With r2SCAN, we obtain for Co3FeMo4Si4 (Pm) a formation enthalpy of -0.40 eV per atom.
With r2SCAN+U, we obtain for VLi3O4 (P-43m) a formation enthalpy of -2.48 eV per atom.
With r2SCAN, we obtain for TiNa2TeO6 (R3) a formation enthalpy of -2.13 eV per atom.
With r2SCAN, we obtain for In2Zn3Ni5 (C2/m) a formation enthalpy of -0.16 eV per atom.
With r2SCAN, we obtain for Ni9Si16 (Fm-3m) a formation enthalpy of -0.30 eV per atom.
Calculations on Mg34SiTe36 (P-4m2) with r2SCAN+rVV10 yield a formation enthalpy of -0.96 eV per atom.
With PBEsol, we obtain for rock salt GeSe (Fm-3m) a formation enthalpy of -0.24 eV per atom. As measured, GeSe (Pnma) has a formation enthalpy of -50.3 kJ/mol (298.15 K, fluorine combustion calorimetry).
With HSE06, we obtain for Sr2SbAs3O12 (C2/m) a formation enthalpy of -1.84 eV per atom.
Calculations on Zn3Mg17Pr3Ca3Li3 (R3m) with r2SCAN yield a formation enthalpy of -0.12 eV per atom.
With r2SCAN+U, we obtain for WO3 (Cc) a formation enthalpy of -2.17 eV per atom. Measurements on WO3 (P21/c) find a formation enthalpy of -201.45 kcal/mol (298 K, yellow form).
Calculations on Os2WNb5 (P-4m2) with r2SCAN yield a formation enthalpy of -0.27 eV per atom.
With r2SCAN, we obtain for La4Sb3H3 (I-43d) a formation enthalpy of -1.02 eV per atom.
With r2SCAN, we obtain for PbHg2Hf3Sc3B8N (P31m) a formation enthalpy of -0.92 eV per atom.
Calculations on Pa3CsO2N4 (P2_1/m) with r2SCAN+rVV10 yield a formation enthalpy of -2.38 eV per atom.
With r2SCAN+rVV10, we obtain for ordered Ge0.0625Si0.9375C (Pmm2) a formation enthalpy of -0.28 eV per atom.
With r2SCAN+U, we obtain for Ge2MoO6 (Pbcn) a formation enthalpy of -1.92 eV per atom.